Computed values

crystal	space group	method	near-Fermi-level density of states (DOS, window half-width ≈ 0.4 eV) [states/eV per atom]
orthorhombic BiIn2Se4	Imma, #74	DFT (r2SCAN)	0.253